Computed values

When Fe₄SiGe₃ (space group Im3̄m) is calculated with MACE-MPA-0 (machine-learned potential), the G_VRH is 91.08 GPa, the Hill-averaged Young's modulus is 242.8 GPa, the highest Γ-point phonon frequency of the simulation cell is 309.3 cm-1, the ΔH_mix relative to FeSi (Pm3̄m) and FeGe (Pm3̄m) is 25.84 meV/atom, the ν_VRH is 0.333 and the polycrystalline longitudinal sound velocity is 6.498 km/s.
When Rb₅CuSb₂ (space group R3̄m) is calculated with PET-OMat-S+D3(BJ) (machine-learned potential), the G_VRH is 6.74 GPa, the Hill-averaged Young's modulus is 17.62 GPa, the elastic tensor component C11 is 30.04 GPa, the elastic tensor component C12 is 12.94 GPa, the elastic tensor component C13 is 3.55 GPa and the elastic tensor component C33 is 37.26 GPa.
We ran GFN1-xTB (tight binding) on Ti7C2N5 (space group R-3m) and found that its G_VRH is 110.7 GPa, its Hill-averaged Young's modulus is 288.2 GPa, its elastic tensor component C11 is 394.9 GPa, its elastic tensor component C12 is 167.1 GPa, its elastic tensor component C13 is 164.3 GPa and its elastic tensor component C33 is 395.6 GPa.
When HfZrRe₄ (space group P6₃mc) is calculated with PET-MAD-S 1.6 (machine-learned potential), the G_VRH is 40.67 GPa, the Hill-averaged Young's modulus is 112.5 GPa, the highest Γ-point phonon frequency of the simulation cell is 221.0 cm-1, the ΔH_mix relative to HfRe₂ (P63/mmc) and ZrRe₂ (P63/mmc) is 3.784 meV/atom, the ν_VRH is 0.382 and the polycrystalline longitudinal sound velocity is 3.620 km/s.
We ran MACE-MPA-0+D3(BJ) (machine-learned potential) on Ir₄Sb₄TeS₃ (space group R3) and found that its G_VRH is 80.93 GPa, its Hill-averaged Young's modulus is 207.9 GPa, its highest Γ-point phonon frequency of the simulation cell is 321.3 cm-1, its ΔH_mix relative to IrSbTe (P213) and IrSbS (P213) is 42.59 meV/atom, its ν_VRH is 0.284 and its polycrystalline longitudinal sound velocity is 5.039 km/s.
We ran PET-OMat-S (machine-learned potential) on KMnCl₃ (space group P4/mbm) (remark: not the ground state) and found that its G_VRH is 14.48 GPa, its Hill-averaged Young's modulus is 37.78 GPa, its elastic tensor component C11 is 46.47 GPa, its elastic tensor component C12 is 20.38 GPa, its elastic tensor component C13 is 25.95 GPa and its elastic tensor component C33 is 55.28 GPa.
When Co₄PdPt₄Ni₄ (space group I4/m) is calculated with PET-OMat-S (machine-learned potential), the G_VRH is 82.31 GPa, the Hill-averaged Young's modulus is 215.1 GPa, the elastic tensor component C11 is 266.2 GPa, the elastic tensor component C12 is 139.0 GPa, the elastic tensor component C13 is 151.6 GPa and the elastic tensor component C33 is 250.7 GPa.
We ran SevenNet-l3i5 (machine-learned potential) on CsRb₃Pd₂H₈ (space group P4̄) and found that its G_VRH is 5.11 GPa, its Hill-averaged Young's modulus is 13.62 GPa, its highest Γ-point phonon frequency of the simulation cell is 1909 cm-1, its ΔH_mix relative to Cs₂PdH₄ (P42/mnm) and Rb₂PdH₄ (P42/mnm) is 2.517 meV/atom, its ν_VRH is 0.333 and its polycrystalline longitudinal sound velocity is 2.531 km/s.
When Sc₂AsSe (space group R3̄m) is calculated with MACE-MPA-0 (machine-learned potential), the G_VRH is 51.01 GPa, the Hill-averaged Young's modulus is 123.6 GPa, the elastic tensor component C11 is 137.5 GPa, the elastic tensor component C12 is 34.93 GPa, the elastic tensor component C13 is 45.04 GPa and the elastic tensor component C33 is 119.0 GPa.
We ran HSE on CsAuO (space group I4/mmm) and found that its G_VRH is 9.33 GPa, its Hill-averaged Young's modulus is 24.78 GPa, its elastic tensor component C11 is 41.88 GPa, its elastic tensor component C12 is 16.23 GPa, its elastic tensor component C13 is 14.74 GPa and its elastic tensor component C33 is 41.72 GPa.
We ran optB88-vdW on NaTaOCl₄ (space group C2/m) and found that its G_VRH is 17.78 GPa, its Hill-averaged Young's modulus is 45.51 GPa and its ν_VRH is 0.280.
We ran PET-OMat-S (machine-learned potential) on LaRh₄Sn₆ (space group I4̄2m) and found that its G_VRH is 47.27 GPa, its Hill-averaged Young's modulus is 123.3 GPa, its elastic tensor component C11 is 187.2 GPa, its elastic tensor component C12 is 55.49 GPa, its elastic tensor component C13 is 62.98 GPa and its elastic tensor component C33 is 207.8 GPa.